Computed values

MoCl4 → SiH4 → H2 thermal ALD cycle for MoSi2 on Si-terminated hex-MoSi2(10-11), doses: 10 Pa for 2 s then 100 Pa for 10 s then 100 Pa for 10 s, with 5 s purges by a mean-field microkinetic model on optB88-vdW//rev-vdW-DF2 (worse than guessing on published processes) (remark: this model missed its lab check; some by-products' volatility is assumed; saturation is unsure, as dense layers rebuild the surface; self-limited growth; the amount may depend on the film's assumed reach) → net areal density of Mo atoms added per cycle at 300 °C 14 atoms/nm², net areal density of Si atoms added per cycle at 300 °C 29 atoms/nm², net areal density of Mo atoms added per cycle at 400 °C 16 atoms/nm², net areal density of Si atoms added per cycle at 400 °C 31 atoms/nm²